Simulation summary

CaPbO3 (space group P-1), (111) surface / DFT-r2SCAN / valence band maximum below the vacuum level 6.59 eV
wurtzite-stannite Cu2ZnGeS4 / DFT-r2SCAN / theoretical density 4.40 g/cm³ / energy relative to the most stable decomposition products 6 meV/atom / cohesive energy E_c 3.67 eV atom⁻¹ [expt.: density = 4.37 g/cm³ (orthorhombic wurtz-stannite, observed)]
Rh3Cu2Sb (space group P-62m, no. 189) / r2SCAN+rVV10 / magnetization M 0.00 μB/atom
ZnGaPS (space group R3m), (11-20) surface / r2SCAN+rVV10 / valence band maximum below the vacuum level 5.89 eV
CeRhSb (space group Pnma, no. 62) / r2SCAN+rVV10 / calculated VBM–CBM gap 0.00 eV
Ca3Ni2Ga9 (space group Immm, no. 71), (130)-oriented surface, no spin / DFT-r2SCAN / surface formation energy 1.00 J/m²
NaCu7Sb8F48 (space group Fm-3m, no. 225) / DFT-r2SCAN / modulus of rigidity (G) 15 GPa / Young modulus 41 GPa
Sr4IrZn3 (space group Pmm2, no. 25) / DFT-PBEsol / bulk elastic modulus 32 GPa
scheelite-type NdAsO4 / DFT-HSE06 (remark: 4f levels left out) / calculated VBM–CBM gap 6.21 eV
Ho3AlN (space group Pm-3m, no. 221), (110)-oriented surface / DFT-r2SCAN / work function Φ 2.67 eV
Y3Mg2Ru (space group Cmmm, no. 65), (110)-oriented surface / DFT-r2SCAN / surface formation energy 1.08 J/m²
Rb2CrF8 (space group Pnma, no. 62) / r2SCAN+rVV10 / calculated VBM–CBM gap 0.58 eV
Ca2HfO4 (space group Pbam, no. 55), ion: Li, by: interstitial, directions: 1 / HSE06 (on a learned potential's structures, which DFT didn't relax again where its forces were small, with any size correction from that potential's own relaxations, and in HSE06's lattice) / E_m (Li_i, lowest-barrier path, HSE06) 1.076 eV
Fe3Co3Ge2 (space group Pmmm, no. 47) / DFT-r2SCAN / modulus of rigidity (G) 96 GPa / Young modulus 248 GPa
La3Mg3Ru2 (space group P4/mmm) / DFT-r2SCAN / average volume per atom 25.0 Å^3/atom
Zr4Cu3As8 (space group P-42m, no. 111) / DFT-r2SCAN / average volume per atom 17.8 Å^3/atom
Sr2CuAl7 (space group I4/mmm, no. 139), elements: metals / DFT-r2SCAN / lowest energy change on exchanging the positions of two dissimilar atoms 0.02 eV
BiN (space group Fm-3m, no. 225) / DFT-r2SCAN / enthalpy of formation 0.81 eV atom⁻¹
ZrNb2 (space group I4/mmm, no. 139), (103)-oriented surface / DFT-r2SCAN / work function Φ 4.45 eV
Ba7W16O48Te (space group P1, no. 1) / r2SCAN+U / average volume per atom 15.4 Å^3/atom
BiGaO3 (space group R3m, no. 160), (11-20)-oriented surface / DFT-r2SCAN (remark: perhaps lowered by a distortion) / surface formation energy 1.13 J/m²
Er3Cu4Si4 (space group Immm) / DFT-r2SCAN / bulk elastic modulus 120 GPa
Rb2Hg3Se4 (space group Ibam), (123) surface / r2SCAN+rVV10 / surface formation energy 0.32 J/m²
KNa2BN2 (space group I4/mmm, no. 139) / DFT-r2SCAN / modulus of rigidity (G) 9 GPa / Young modulus 27 GPa
beta-PtO2 / DFT-r2SCAN / enthalpy of formation -0.62 eV atom⁻¹ [expt.: PtO2 (phase not stated): formation enthalpy = -133.98 kJ/mol (298 K)]
TlDyTe4 (space group P4/nbm, no. 125) / r2SCAN+rVV10 / enthalpy of formation -0.82 eV atom⁻¹
Mg2Ge3O8 (space group C2/m, no. 12), gap: HSE06 / the Bethe-Salpeter equation (on r2SCAN's bands, from HSE06's gap) / first bright exciton energy (based on the HSE06 gap) 5.15 eV
BaLa2O2 (space group I4/mmm, no. 139), (001)-oriented surface / DFT-r2SCAN / E_ad of H using r²SCAN -0.85 eV
NaCu9Si3 (space group C2/m), (001) surface / RPBE / energy of carbon adsorption with the revised Perdew–Burke–Ernzerhof (RPBE) functional 3.03 eV
Bi24V2O41 (space group P222, no. 16), Co_Bi / the study of a defect (r2SCAN, along one configuration coordinate) / full width at half height of the defect luminescence band at 300 K 0.69 eV / defect Huang-Rhys factor S 40.4
CeMoO4 (space group C2/c, no. 15) / DFT-r2SCAN / magnetization M 0.33 μB/atom
Ba4Sn11IrO16 (space group P1, no. 1) / DFT-HSE06 / calculated VBM–CBM gap 2.13 eV